DFT results

At the r2SCAN meta-GGA level, bismuth metasilicate (space group Cmc21) shows a shear modulus of 51 GPa and a Young's modulus of 125 GPa.